| Compound | System | Theory | Remark | Bond dissociation energy at 0 K [eV] |
|---|---|---|---|---|
| gas-phase dissociation Ta(NtBu)(NH2)2 → Ta(NtBu)(NH2) + NH2 | - | r²SCAN-D4//ωB97X-D3(BJ) | not checked against measurements | 4.55 |
| CHFCl → CHCl + F (gas phase) | - | ωB97M-V//ωB97X-D3(BJ) | not checked against measurements; a ground state's spin is unsure | 4.80 |
| gas-phase dissociation SiMeI → SiMe + I | - | PBE0-D3(BJ)//ωB97X-D3(BJ) | not checked against measurements | 3.11 |
| HNiPr₂ → (CH₃)₂CHNHCH(CH₂)CH₃ + H (gas phase) | parent molecule: diisopropylamine | PBE0-D3(BJ)//ωB97X-D3(BJ) | not checked against measurements | 4.15 |
| gas-phase dissociation SnMe3I → SnMe2I + CH3 | - | B2GP-PLYP-D3(BJ)//ωB97X-D3(BJ) | not checked against measurements | 2.83 |
| reaction AlH₂(SiH₃)(g) → AlH₂(g) + SiH₃(g) | - | r²SCAN-D4//ωB97X-D3(BJ) | not checked against measurements | 2.74 |
| CHFBr₂ → CHFBr + Br (gas phase) | - | CCSD(T)//ωB97X-D3(BJ) | not checked against measurements | 2.74 |
| CFBrI₂ → CBrI₂ + F (gas phase) | - | r²SCAN-D4//ωB97X-D3(BJ) | not checked against measurements | 4.19 |
| the gas-phase dissociation SiClBr → SiBr + Cl | - | PBE0-D3(BJ)//ωB97X-D3(BJ) | not checked against measurements | 4.35 |
| reaction MgI(NH₂)(g) → MgI(g) + NH₂(g) | - | PBE0-D3(BJ)//ωB97X-D3(BJ) | not checked against measurements | 3.31 |
| gas-phase dissociation GaMe(NH2)2 → GaMe(NH2) + NH2 | - | r²SCAN-D4//ωB97X-D3(BJ) | not checked against measurements | 3.65 |
| the gas-phase dissociation C2H5Cl → CH2Cl + CH3 | parent molecule: chloroethane | CCSD(T)//ωB97X-D3(BJ) | not checked against measurements | 3.76 |
| gas-phase dissociation AsH2(OEt) → AsH(OEt) + H | - | ωB97M-V//ωB97X-D3(BJ) | not checked against measurements | 2.96 |
| the gas-phase dissociation Hdmae → (CH3)2NCH2CH2 + OH | parent molecule: 2-dimethylaminoethanol | PBE0-D3(BJ)//ωB97X-D3(BJ) | not checked against measurements | 3.95 |
| gas-phase dissociation CH2FCH=CH2 → C2H3 + CH2F | parent molecule: 3-fluoropropene | CCSD(T)//ωB97X-D3(BJ) | not checked against measurements | 4.31 |
| the gas-phase dissociation Zr(MeCp)Me → Zr(MeCp) + CH3 | - | B2GP-PLYP-D3(BJ)//ωB97X-D3(BJ) | not checked against measurements; a ground state's spin is unsure; an electronic state is unsure | 3.30 |
| SiHF₂Br → SiHFBr + F (gas phase) | - | B2GP-PLYP-D3(BJ)//ωB97X-D3(BJ) | not checked against measurements | 6.70 |
| MoH₂F₂ → MoHF₂ + H (gas phase) | - | B2GP-PLYP-D3(BJ)//ωB97X-D3(BJ) | not checked against measurements; a ground state's spin is unsure | 2.52 |
| gas-phase dissociation InCl(OMe) → InCl + OCH3 | - | B2GP-PLYP-D3(BJ)//ωB97X-D3(BJ) | not checked against measurements | 1.00 |
| the gas-phase dissociation CoCp(CO)(N2) → Co(CO)(N2) + Cp | - | PBE0-D3(BJ)//ωB97X-D3(BJ) | not checked against measurements; a ground state's spin is unsure | 2.94 |
| gas-phase dissociation SiI(OMe)3 → Si(OMe)3 + I | - | ωB97M-V//ωB97X-D3(BJ) | not checked against measurements | 3.62 |
| gas-phase dissociation Mo(CO)2(CNMe) → Mo(CO)(CNMe) + CO | CNMe: methyl isocyanide | ωB97M-V//ωB97X-D3(BJ) | not checked against measurements; a ground state's spin is unsure | 2.34 |
| the gas-phase dissociation MoO2Br2 → MoOBr2 + O | - | B2GP-PLYP-D3(BJ)//ωB97X-D3(BJ) | not checked against measurements | 6.41 |
| CH₂F → CHF + H (gas phase) | - | CCSD(T)//ωB97X-D3(BJ) | not checked against measurements | 3.99 |
| SbOCl₃ → SbOCl₂ + Cl (gas phase) | - | ωB97M-V//ωB97X-D3(BJ) | not checked against measurements | 2.57 |
| reaction SnF₃(NH₂)(g) → SnF₃(g) + NH₂(g) | - | PBE0-D3(BJ)//ωB97X-D3(BJ) | not checked against measurements | 2.99 |
| the gas-phase dissociation c-C5F10 → C5F9 (SMILES F[C]1C(F)(F)C(F)(F)C(F)(F)C1(F)F) + F | parent molecule: decafluorocyclopentane | PBE0-D3(BJ)//ωB97X-D3(BJ) | not checked against measurements | 4.57 |
| gas-phase dissociation Ru(C6H6)(chd) → Ru(chd) + C6H6 | chd: 1,3-cyclohexadiene | r²SCAN-D4//ωB97X-D3(BJ) | not checked against measurements | 3.13 |
| the gas-phase dissociation AlCl(NMe2) → Al(NMe2) + Cl | - | r²SCAN-D4//ωB97X-D3(BJ) | not checked against measurements | 3.63 |
| the gas-phase dissociation HfH2Cl → HfHCl + H | - | CCSD(T)//ωB97X-D3(BJ) | not checked against measurements | 3.10 |
| the gas-phase dissociation MgCl(NMe2) → MgCl + NMe2 | - | ωB97M-V//ωB97X-D3(BJ) | not checked against measurements | 2.88 |
| the gas-phase dissociation SnHEt2 → SnHEt + C2H5 | - | PBE0-D3(BJ)//ωB97X-D3(BJ) | not checked against measurements | 1.54 |